Al1 N1, boron–boron defect pair (B_Al–B_Al), charge +1, spin 1/2, about C1 symmetry, nucleus: Al with 4 N at 1.85 to 1.96 Å, 1.96 Å from the atom with the most spin / HSE / ²⁷Al quadrupolar coupling constant 6.88 MHz / EFG asymmetry parameter η 0.48 / net spin within the atom's Voronoi cell 0.002 electrons / integrated s spin density inside the atomic PAW sphere -0.003 electrons / p-projected spin magnetization within the atom's PAW sphere -0.005 electrons / atomic d spin population ρ_d (PAW sphere) 0.003 electrons
θ-Al₂O₃ (C2/m), hafnium–hafnium defect pair (Hf_Al–Hf_Al), charge +1, spin 1/2, on the Al site with 6 O at a mean 1.93 Å and the Al site with 6 O at a mean 1.93 Å, about Cs symmetry, nucleus: Al with 4 O at 1.74 to 1.78 Å, 3.28 Å from the atom with the most spin, mean of 2 alike / DD-PBE0 on HSE06 geometries (remark: the sign means little, as η is near 1) / ²⁷Al quadrupolar coupling constant 8.36 MHz